First-principles data

monoclinic zirconium(IV) oxide, tantalum-for-zirconium substitution neighboring a nitrogen-for-oxygen substitution, charge +1, spin 1/2, on the O site with 3 Zr at a mean 2.09 Å, about C1 symmetry, nucleus: Zr with 6 O at 2.03 to 2.26 Å and 1 N at 2.25 Å, 2.25 Å from the atom with the most spin / DD-PBE0 on HSE06 geometries (remark: hardly checked against measurements for such a metal; this charge is never the stable one; the isotropic part is numerically unsure by about 3 MHz; the isotropic part lacks core polarization) / ⁹¹Zr isotropic hyperfine coupling constant 8.01 MHz